DFT results

Compound & Symmetry & System & Theory & Remark & Result \\
\hline
monoclinic HfO$_2$ & No. 14 & oxygen vacancy neighboring a lutetium-for-hafnium substitution, charge state +1, at the O site coordinated by 3 Hf at 2.04–2.14 Å & r²SCAN & - & Q_O (Bader, single atom at r = 4.7 Å from the defect centre) -1.36 e; Q_O (Bader, single atom at r = 5.1 Å from the defect centre) -1.33 e; Q_Hf (Bader, single atom at r = 5.3 Å from the defect centre) 2.66 e \\
ZB GaAs & - & molybdenum-for-gallium substitution, μ$_{tot}$(q = 0) = 1 μB, μ$_{tot}$(q = -1) = 0 μB & r²SCAN & the spin is unsure; one charge would lose its carrier to a band; such energies were too low in their lab check & E$_{em}$ for hole capture at q = -1 (vertical, if radiative) 0.95 eV \\
amorphous InGaZnO$_4$ surface with 6.9 OH groups per nm² & - & band of the bend of OH bonded to Ga and Mo (one mode per cell) at the reacting site before the step O-MoO2Cl* + H2O → O-MoO2(OH)* + HCl (earlier: MoO2Cl2 binds at O-H and loses Cl as HCl), supercell cross-section 1.2 nm² & rev-vdW-DF2 & such values missed their lab check in r2SCAN+rVV10; one small patch, and a learned potential made the glass & ν̃_harm 878 cm⁻¹ \\
OH-terminated α-cristobalite SiO$_2$(101) bearing 4.9 single Si–OH groups per square nanometer & - & N atom (in C4H12NO3Si; bonded to H, C and Si; accepting an H bond from O, donating an H bond to O) of the adsorbed product of the step O-SiH2(NHtBu)* + O3 → O-SiH(NHtBu)(OOOH)* (earlier: SiH2(NHtBu)2 binds at O-H and loses NHtBu as tBuNH2), coverage = 0.61/nm2 & r2SCAN ΔSCF on r2SCAN+rVV10 geometries & its lab check passed, but had no case like this; the product may have lower forms & BE(N 1s) relative to E$_{vac}$ of the surface prior to adsorption (single-line experimental calibration) 404.20 eV \\
non-crystalline In–Ga–Zn oxide with [In]:[Ga]:[Zn] = 5:1:6 & - & O atom (bonded to 2 In and 2 Zn; 2.93 Å from the defect) at an O vacancy (charge 0; the missing O was bonded to 4 Zn; nearest metals Zn at 1.5 Å, Zn at 1.6 Å, Zn at 1.7 Å, Zn at 2.9 Å and Zn at 3.2 Å) & HSE06 on r2SCAN geometries & such values missed their lab check; a learned potential made the glass & ¹⁷O quadrupolar coupling constant C_Q -1.79 MHz \\
the reaction Mo(CH2CHCH2)Cp(CO)2* → Mo(CH2CHCH2)Cp(CO)* + CO* on Mo(110) precovered with 9.1 CO per nm² & - & 1.75 nm² cell & harmonic transition-state theory on r2SCAN+rVV10//rev-vdW-DF2 & the same calculation in rev-vdW-DF2 missed its lab check on clean surfaces' barriers; any barrier to entering the layer is left out; may be too fast, as any rise to the separated fragments isn't counted & log₁₀ of the reaction probability per gas-surface collision at 300 °C, without blocking by the layer 0.0 \\
amorphous Ga-Zn-O with Ga:Zn = 5:1 & - & O atom (neighbours Ga at 1.77 Å (which has 4 O), Ga at 1.79 Å (4 O); 2.09 Å from the defect) at an O vacancy (charge +2; the missing O was bonded to 3 Ga; nearest metals Ga at 1.6 Å, Ga at 2.2 Å, Ga at 2.6 Å, Ga at 3.3 Å and Ga at 3.4 Å), spectral broadening 1 eV, measured ZnO peak used as the energy calibration standard & r2SCAN with half a core hole & such values missed their lab check; a learned potential made the glass; includes a lasting rearrangement of the glass & photon energy at which the O K-edge absorption cross section first reaches 0.25 Mb 531.97 eV; E$_{centroid}$ (O K-edge XAS, 528–548 eV) 538.68 eV; location of the 1st of 2 maxima in the O K-edge absorption cross-section 535.6 eV; O K-edge NEXAFS peak energy (2nd peak out of 2) 543.5 eV \\
NH$_2$/NH-terminated β-Si$_3$N$_4$(0001) (6.0 NH$_2$/nm², 6.0 NH/nm²) & - & etch step (*N)2(*NH)Sn(NH2) + HF(g) + H2O(g) → (*N)2(*NH)SnF + H2O(g) + NH3(g) (HF replacing NH2, with H2O as the proton's relay; Sn in place of the reacting Si atom), supercell cross-section 1.50 nm² & HSE06-D3(BJ)//r2SCAN+rVV10 with a ωB97M-V cluster correction & not checked against measurements; a proton is already shared or passed in the adsorbed state & E(slab with both reactants co-adsorbed) − E(slab) − ΣE(isolated molecules) -1.23 eV \\
dimerized Si(100) (2×1) with a single H chemisorbed on every dimer atom & - & one impact of a neutral 5 eV H atom, θ$_i$ = 0°, b = 1.92 Å from Si at −1.2 Å and 0.14 Å from Si at −2.5 Å relative to the top, T$_{slab}$ = 0 K, depth positive below the host's top atom and negative above & r2SCAN molecular dynamics & one trajectory, not a mean & projectile depth at 0.3 fs -2.36 Å; projectile depth at 2.3 fs -1.73 Å; projectile depth at 4.3 fs -1.10 Å; projectile depth at 6.3 fs -0.47 Å; projectile depth at 8.3 fs 0.16 Å; projectile depth at 10.3 fs 0.79 Å \\
ZrSiO4 & I41/amd & Al on Si's site next to interstitial H, in its lowest form at each charge & DD-r2SCAN & the pair may not be bound; not checked against measurements & ε(0/2-) − E$_v$ 5.98 eV; d(E$_T$ − E$_V$)/dp, 0/-2 level 10 meV/GPa; rate of change with pressure of E$_C$ − E$_T$ for the (0/-2) level 17 meV/GPa \\
SiH3CH3 adsorbed on Ni/Si-terminated NiSi(111) precovered with 1.9 (Cp) per nm² & - & 1.54 nm² cell & optB88-vdW//rev-vdW-DF2 & the same calculation in rev-vdW-DF2 missed its lab check on clean surfaces; an adsorbed state may be short-lived & adsorption energy E$_{ads}$ (negative = bound) -0.52 eV \\
gas-phase conversion of ScCl$_3$ to ScBrCl$_2$ via protonolysis by HBr with release of HCl & - & - & collision-limit rate theory on ωB97M-V//ωB97X-D3(BJ) & this method missed its lab check on rates; no saddle was found, and the real rate may be far lower & log10 of an upper bound on the high-pressure-limit rate coefficient in cm³ molecule⁻¹ s⁻¹ at 100 °C -9.6; log10 of an upper bound on the high-pressure-limit rate coefficient in cm³ molecule⁻¹ s⁻¹ at 200 °C -9.6; log10 of an upper bound on the high-pressure-limit rate coefficient in cm³ molecule⁻¹ s⁻¹ at 300 °C -9.6; log10 of an upper bound on the high-pressure-limit rate coefficient in cm³ molecule⁻¹ s⁻¹ at 400 °C -9.5 \\